compound  system  method  remark  result
a-InGaZnO₄ cooled at a rate of 270 × 10¹² K/s  O atom (bonded to 2 In and 1 Ga; 2.53 Å from the defect) at an O vacancy holding two H (charge +2; as one H on metal and a hydroxyl; the missing O was bonded to 2 In, 1 Ga and 1 Zn; nearest metals Ga at 1.7 Å, Zn at 2.2 Å, In at 2.3 Å, In at 2.3 Å and In at 3.7 Å)  r²SCAN  such values missed their lab check; a learned potential made the glass  quadrupole coupling C_Q of ¹⁷O 6.63 MHz; field-gradient asymmetry η 0.14
amorphous In-Ga-Zn oxide (In:Ga:Zn = 2:3:1)  O atom (bonded to 3 In; to 3 In and 1 Ga without the defect; 1.65 Å from the defect) at interstitial H (charge -1; as a hydroxyl; nearest metals Ga at 2.5 Å, Ga at 2.7 Å, In at 2.8 Å, In at 3.0 Å and Ga at 3.2 Å)  LAK on r2SCAN geometries  such values missed their lab check; a learned potential made the glass; it may ionize in a larger cell; metals trap two of the electrons, and in HSE06 such forms are almost never as stable as charge +1  quadrupole coupling C_Q of ¹⁷O 2.48 MHz
amorphous In-Ga-Zn oxide (In:Ga:Zn = 2:1:2)  O atom (bonded to 4 In at 2.11 to 2.28 Å), defect-free, quenched sample 2  r²SCAN  such values missed their lab check; a learned potential made the glass  quadrupole coupling C_Q of ¹⁷O -1.58 MHz; field-gradient asymmetry η 0.44
amorphous 1:2:1 indium-gallium-zinc oxide  O atom (bonded to 1 In, 1 Ga and 1 Zn at 1.81 to 2.08 Å), defect-free, melt-quenched sample 1  HSE06 on r2SCAN geometries  such values missed their lab check; a learned potential made the glass  quadrupole coupling C_Q of ¹⁷O 5.17 MHz
amorphous oxide of Ga and Zn in the atomic ratio 2:1  O atom (bonded to 3 Ga; 2.64 Å from the defect) at an O vacancy holding one H (charge +1; as H on metal; the missing O was bonded to 3 Ga; nearest metals Ga at 1.8 Å, Ga at 2.0 Å, Ga at 2.3 Å, Ga at 3.3 Å and Zn at 3.4 Å)  HSE06 on r2SCAN geometries  such values missed their lab check; a learned potential made the glass  quadrupole coupling C_Q of ¹⁷O 6.38 MHz
amorphous 10:1:1 indium-gallium-zinc oxide  O atom (bonded to 4 In; 3.77 Å from the defect) at interstitial H (charge -1; as a hydroxyl; nearest metals In at 2.4 Å, In at 2.5 Å, In at 2.5 Å, In at 2.6 Å and In at 3.1 Å)  HSE06 on r2SCAN geometries  such values missed their lab check; a learned potential made the glass; it may ionize in a larger cell; metals trap two of the electrons, and in HSE06 such forms are almost never as stable as charge +1; includes a lasting rearrangement of the glass  quadrupole coupling C_Q of ¹⁷O 2.44 MHz
amorphous In-Zn oxide (In:Zn = 1:1)  O atom (bonded to 2 In and 1 Zn; 3.77 Å from the defect) at an O vacancy (charge 0; the missing O was bonded to 4 In; nearest metals In at 1.9 Å, In at 2.1 Å, In at 2.2 Å, In at 2.4 Å and Zn at 3.5 Å)  HSE06 on r2SCAN geometries  such values missed their lab check; a learned potential made the glass; it may ionize in a larger cell  quadrupole coupling C_Q of ¹⁷O -3.50 MHz
amorphous 1:1:2 indium-gallium-zinc oxide  O atom (bonded to 2 In and 2 Zn; 3.44 Å from the defect) at interstitial H (charge -1; as H on metal; nearest metals Zn at 1.6 Å, Zn at 1.9 Å, Zn at 2.6 Å, Ga at 2.8 Å and Zn at 3.2 Å)  HSE06 on r2SCAN geometries  such values missed their lab check; a learned potential made the glass; usually not the lowest form at this charge; the sign means little, as η is near 1  quadrupole coupling C_Q of ¹⁷O -1.28 MHz
amorphous 5:1:6 indium-gallium-zinc oxide  O atom (neighbours Zn at 1.96 Å (which has 4 O), Zn at 1.99 Å (4 O), In at 2.05 Å (5 O); 3.53 Å from the defect) at an O vacancy (charge 0; the missing O was bonded to 2 In and 1 Ga; nearest metals Ga at 1.5 Å, In at 1.8 Å, Zn at 3.2 Å, In at 3.3 Å and Zn at 3.4 Å)  r²SCAN  such values missed their lab check; a learned potential made the glass; includes a lasting rearrangement of the glass; the sign means little, as η is near 1  quadrupole coupling C_Q of ¹⁷O -3.91 MHz; field-gradient asymmetry η 0.94
amorphous In-Ga oxide (In:Ga = 1:1)  O atom (bonded to 3 In and 1 Ga; 3.01 Å from the defect) at an O vacancy holding two H (charge 0; as two H on metals; the missing O was bonded to 1 In and 2 Ga; nearest metals Ga at 1.9 Å, Ga at 2.0 Å, In at 2.2 Å, In at 3.5 Å and Ga at 3.7 Å)  r²SCAN  such values missed their lab check; a learned potential made the glass; the sign means little, as η is near 1  quadrupole coupling C_Q of ¹⁷O -1.83 MHz; field-gradient asymmetry η 0.90
a-In₂O₃  O atom (bonded to 3 In; 3.84 Å from the defect) at interstitial H (charge -1; as H on metal; nearest metals In at 2.0 Å, In at 2.0 Å, In at 2.6 Å, In at 2.8 Å and In at 3.4 Å)  LAK on r2SCAN geometries  such values missed their lab check; a learned potential made the glass; usually not the lowest form at this charge  quadrupole coupling C_Q of ¹⁷O 4.47 MHz
amorphous 3:1:2 indium-gallium-zinc oxide  O atom (bonded to 1 In, 1 Ga and 2 Zn at 1.91 to 2.14 Å), defect-free, melt-quenched sample 6  r2SCAN with semicore states  such values missed their lab check; a learned potential made the glass  quadrupole coupling C_Q of ¹⁷O 3.15 MHz
amorphous 1:3:6 indium-gallium-zinc oxide  O atom (bonded to 2 Ga and 1 Zn; 2.87 Å from the defect) at interstitial H (charge -1; as a hydroxyl; nearest metals Zn at 2.5 Å, Zn at 2.6 Å, Zn at 2.7 Å, Ga at 2.8 Å and Ga at 2.8 Å)  r²SCAN  such values missed their lab check; a learned potential made the glass; metals trap two of the electrons, and in HSE06 such forms are almost never as stable as charge +1; the sign means little, as η is near 1  quadrupole coupling C_Q of ¹⁷O 5.31 MHz; field-gradient asymmetry η 0.95
amorphous In-Ga-Zn oxide (In:Ga:Zn = 5:1:3)  O atom (bonded to 2 In and 1 Ga at 1.84 to 2.14 Å), defect-free, quenched sample 4  LAK on r2SCAN geometries  such values missed their lab check; a learned potential made the glass  quadrupole coupling C_Q of ¹⁷O 5.23 MHz
amorphous 3:1:1 indium-gallium-zinc oxide  O atom (bonded to 2 In and 1 Zn; 3.47 Å from the defect) at an O vacancy holding one H (charge -1; as H on metal; the missing O was bonded to 2 In and 1 Zn; nearest metals In at 1.6 Å, In at 2.1 Å, In at 2.2 Å, Zn at 2.6 Å and Zn at 3.1 Å)  r²SCAN  such values missed their lab check; a learned potential made the glass; it may ionize in a larger cell; metals trap two of the electrons, and in HSE06 such forms are almost never as stable as charge +1; the sign means little, as η is near 1  quadrupole coupling C_Q of ¹⁷O 3.58 MHz; field-gradient asymmetry η 0.92
amorphous oxide of In and Ga in the atomic ratio 1:5  O atom (bonded to 3 Ga; 2.89 Å from the defect) at an O vacancy holding one H (charge -1; as H on metal; the missing O was bonded to 1 In and 2 Ga; nearest metals Ga at 1.9 Å, In at 2.0 Å, Ga at 2.4 Å, Ga at 3.4 Å and Ga at 3.6 Å)  r²SCAN  such values missed their lab check; a learned potential made the glass; metals trap two of the electrons, and in HSE06 such forms are almost never as stable as charge +1  quadrupole coupling C_Q of ¹⁷O 5.27 MHz; field-gradient asymmetry η 0.47